Simulation summary

Calculations on Ba3BPO3 (space group P63/mmc) with SevenNet-0 (machine-learned potential) yield a formation energy of -2.30 eV/atom.